First-principles data

intermetallic Ca₂Pd₃Sn₂ (space group No. 160)
functional: HSE
formation energy: -0.8 eV per atom